First-principles data

| compound | space group | theory | computed electronic band gap [eV] |
|---|---|---|---|
| ScIn2Te4 | Imma, orthorhombic | DFT-r2SCAN | 0.00 |
| FeIr2Ni8 | C2/m, monoclinic | HISS | 0.00 |